Simulation summary

Al9BaIr2 (space group P6/mmm) / r²SCAN / interband contribution to ε2 at 0.5 eV: 4.1 / interband contribution to ε2 at 0.75 eV: 4.8 / interband contribution to ε2 at 1 eV: 12 / interband contribution to ε2 at 1.25 eV: 16 / interband contribution to ε2 at 1.5 eV: 17 / interband contribution to ε2 at 2 eV: 31
Ta2S (space group Pbcm) / r²SCAN / interband contribution to ε2 at 3 eV: 15 / interband contribution to ε2 at 5 eV: 10
Mo3Ta2V2 (space group C2/m) / r²SCAN / interband contribution to ε2 at 3 eV: 21 / interband contribution to ε2 at 5 eV: 16
YbCuBi (space group P63/mmc) / r²SCAN / interband contribution to ε2 at 0.5 eV: 18 / interband contribution to ε2 at 0.75 eV: 20 / interband contribution to ε2 at 1 eV: 15 / interband contribution to ε2 at 1.25 eV: 9.3 / interband contribution to ε2 at 1.5 eV: 7.8 / interband contribution to ε2 at 2 eV: 30